Fe4Co2SiGe in P-4m2, tetragonal, superlattice with a 1 + 1 repeat | WC | average volume per atom 11.0 Å^3/atom
NbMo2 in P-3m1, trigonal | SevenNet-0 (machine-learned potential) | Voigt–Reuss–Hill shear modulus 43.78 GPa | modulus of elasticity (Hill average) 123.7 GPa | second-order elastic constant C11 299.3 GPa | second-order elastic constant C12 215.2 GPa | second-order elastic constant C13 195.3 GPa | second-order elastic constant C33 314.9 GPa